crystal & case & theory & shortest nonbonded distance from Si of the adsorbed species to Se of the substrate surface [Å] & largest Δd(Si-Cl) on adsorption [Å] & largest Δd(Si-H) on adsorption [Å] \\
\hline
SiH$_{2}$Cl$_{2}$ on a suspended single layer of WSe$_{2}$ & coverage 0.66 per nm², intact & r2SCAN+rVV10 & 3.74 & 0.002 & -0.001 \\